crystal  space group  case  functional  remark  result  measured
In4 Ir1 Sr1  No. 51  Pb atom occupying an In lattice site (next to 2 Ir), 1 in 16  optB88-vdW  doubtful: it includes the strain energy of another functional's geometry  substitution energy 0.82 eV  -
Rb2TeO2F4  I4/m  -  SevenNet-l3i5 (machine-learned potential)  -  formation energy -2.11 eV per atom  -
Co2 Ni3 Pd1  No. 12  -  EAM (force field)  -  volume 11.8 Å³ per atom  -
ordered Ge2.5Si4.5C  No. 6  neutral C monovacancy (next to 4 Si), 32-atom cell, from the pure elements  MACE-MPA-0 (machine-learned potential)  -  formation energy 0.63 eV  -
TiV2Mn  Immm  (100) surface, 8.8 Å film  GGA-PBEsol  -  surface energy 2.92 J/m²  -
Ba1 Ge1 Mg1  No. 198  neutral Ba monovacancy, 24-atom cell, from the pure elements  HSE  doubtful: it includes the strain energy of another functional's geometry  formation energy 3.74 eV  -
Au1 Cu1 In1  No. 107  -  PET-OMat-S (machine-learned potential)  -  elastic constant C44 32.88 GPa; Poisson's ratio (Hill average) 0.413  -
GeS2  Fdd2  (100) surface, 6.4 Å film  N12-SX  -  computed band gap 2.21 eV  bulk GeS2 (phase not stated): band gap 3.4 eV
In1 N1 Sc2(001) surface  No. 63  4.5 Å film  HSE12  -  work function 3.07 eV  -
Ag1 Au1 Sn1(110) surface  No. 216  11.3 Å film  GGA-PBEsol  doubtful  density of states within about 0.2 eV of the Fermi level 0.457 states/eV per atom  -
Al2 Co3 Nb1(110) surface  No. 123  7.8 Å film  LDA  -  work function 4.76 eV  -
Ca2 Ga4 Sn1 Zn3  No. 115  neutral C at an interstitial site, 30-atom cell  HSE  -  density of states within about 0.4 eV of the Fermi level 0.230 states/eV per atom  -